{"compound": "SiMe2(NMe2)2 adsorbed on bare α-MoO3(010)", "system": "coverage 0.77 per nm², intact", "method": "r2SCAN+rVV10", "remark": "the gap nearly closes, so it's sensitive to the cell and method; at best metastable, as a reacted form is lower in r2SCAN+rVV10", "adsorption energy contribution from nonlocal vdW correlation [eV]": -0.46}
{"compound": "O3 on the wurtzite ZnO (10-10) surface, bare", "system": "coverage 0.75 per nm², intact", "method": "r2SCAN+rVV10", "remark": "the gap nearly closes, so it's sensitive to the cell and method", "adsorption energy contribution from nonlocal vdW correlation [eV]": -0.17, "ΔZPE of adsorption [eV]": 0.03, "highest harmonic wavenumber of the adsorbate [cm⁻¹]": 999}
{"compound": "H/a-Al2O3 (bare surface)", "system": "coverage 0.90 per nm²", "method": "r2SCAN+rVV10", "remark": "a self-trapped state could be lower; the gap nearly closes, so it's sensitive to the cell and method; one small patch, and a learned potential made the glass", "adsorption energy contribution from nonlocal vdW correlation [eV]": -0.11, "ΔZPE of adsorption [eV]": 0.30, "highest harmonic wavenumber of the adsorbate [cm⁻¹]": 3735}
{"compound": "Co(0001) with adsorbed Cl2 and no other surface species or termination layer", "system": "coverage 1.19 per nm², reacted: split into 2 × Cl (on Co), 1 Cl-Cl bond opened", "method": "r2SCAN+rVV10", "adsorption energy contribution from nonlocal vdW correlation [eV]": -0.34}